First-principles data

ZrNi2Ga in contact with CdSe(10-10) was studied in r2SCAN with HSE06 band edges (remark: this method failed its lab check), where its Ec − EF at the interface equals -0.02 eV and its EF − Ev at the interface equals 1.44 eV.
Within r2SCAN with HSE06 band edges, Pt3Ga in contact with N-terminated diamond(100) (remark: this method failed its lab check) is found to have an Ec − EF at the interface of 3.23 eV and an EF − Ev at the interface of 2.07 eV.